Compound  Space group  Theory  ΔHf [eV per atom]
PtTl3  P6322  DFT-r2SCAN  -0.05
HfRh3Zr2  Immm  r²SCAN+rVV10  -0.90
Ga2GeSb2Si  P3m1  r²SCAN+rVV10  -0.02
Ba6PtTi5O18  P3m1  HSEsol  -3.07
BiCu8Ga7O16  C2/m  r²SCANh  -1.41
MoRb2Se4  Pnma  r²SCAN+rVV10  -0.98
Ni5Rh3  Cmmm  DFT-r2SCAN  0.02
Ba5GeO96Ta36  C2  DFT-r2SCAN  -3.12
GeIn7P8S8Zn8  R3m  B3LYP  -0.60
In2V2O7  C2/m  r²SCAN+U  -2.20
Ir16Si15Sn  Cm  DFT-r2SCAN  -0.69
Ni5IrIn3Sn3  Pmm2  DFT-r2SCAN  -0.22